Computed values

compound; space group; case; functional; remark; highest phonon wavenumber at q = 0 (without LO–TO splitting) [1/cm]
ordered Mg0.5Cd0.5S; P3m1, trigonal; -; LDA; without LO-TO splitting; 340
LaPd2Ge2; I4/mmm, tetragonal; 2 GPa; PBE; without LO-TO splitting; 225